Computed values

Within r²SCAN, V_O⁰ (site 2 of 3) in triclinic KCr3O8 in P-1 (36-atom cell) is found to have a total spin moment per cell of 11 μ_B and a highest spin magnetic moment among all atomic sites of 2.406 μ_B. Within rVV10, V_O⁰ in trigonal MnS2O6F2 in P-3 (33-atom cell) is found to have a total spin moment per cell of 15 μ_B and a highest spin magnetic moment among all atomic sites of 4.306 μ_B. Within r²SCAN+D3(BJ)-ATM, Se_N in orthorhombic AgCNS in Pnnm (25% Se) is found to have a total spin moment per cell of 1 μ_B and a highest spin magnetic moment among all atomic sites of 0.382 μ_B. P substituting for Se (site 3 of 7) in Ga5Al3Se7S in P3m1 (14.3% P) was studied in rVV10 (remark: doubtful), where its total spin moment per cell equals 0.225 μ_B and its highest spin magnetic moment among all atomic sites equals 0.078 μ_B. I_Se in a sheet of VSe2 (12.5% I) was studied in r²SCAN+rVV10 (remark: doubtful: the moment doesn't fit the electron count, so bands are partly filled on this k-mesh), where its total spin moment per cell equals 3.944 μ_B and its highest spin magnetic moment among all atomic sites equals 1.118 μ_B. Within r²SCAN+rVV10, F_O (site 6 of 7) in monoclinic PbZr3O7 in P2_1/m (1 in 28) is found to have a total spin moment per cell of 1 μ_B and a highest spin magnetic moment among all atomic sites of 0.099 μ_B. Pt_Cu (6-fold site) in tetragonal CuFeSe2 in P-42m (1 in 8) was studied in N12 (remark: doubtful), where its total spin moment per cell equals 0.000 μ_B and its highest spin magnetic moment among all atomic sites equals 2.824 μ_B. Cr_Co in monoclinic Pb2CoTeO6 in C2/m (1 in 4) was studied in r²SCAN+rVV10 (remark: doubtful: the cell isn't fully relaxed), where its total spin moment per cell equals 11.67 μ_B and its highest spin magnetic moment among all atomic sites equals 2.688 μ_B.